DFT results

With r²SCAN, we obtain for O_i defect in amorphous In-Ga oxide, cation ratio In:Ga = 1:1 (where the defect of charge 0 is a peroxide species, first O coordinated to Ga at 1.91 Å and In at 2.38 Å, second to In at 2.12 and 2.13 Å) (remark: a learned potential made the glass; not checked against measurements, and a related check on crystals missed; a single hole may be bound too weakly; one site in one model) a transition level below conduction band (0/-1) of 0.46 eV, a transition level below conduction band (-1/-2) of 0.75 eV, a transition level above valence band (0/-1) of 1.07 eV and a transition level above valence band (-1/-2) of 0.79 eV.
Calculations on a C atom (bonded to 3 H and Si; one of 3 alike) of intact adsorbed SiMe3(NMe2) on clean GaAs(110) (at a coverage of 0.74/nm²) with r2SCAN ΔSCF on r2SCAN+rVV10 geometries (remark: not checked against measurements) yield a core-level C 1s binding-energy shift (relative to C bonded to 3 H and Si in gaseous SiMe3(NMe2)) of -0.09 eV.